Computed values

1. the reaction CH2C(O)CC(CH)O* → CH2C(O)CCO* + CH* on Ir(211) precovered with 3.7 O per nm², 1.09 nm² cell: rev-vdW-DF2 (remark: not checked against measurements) ΔE_rxn (species adsorbed separately) -0.02 eV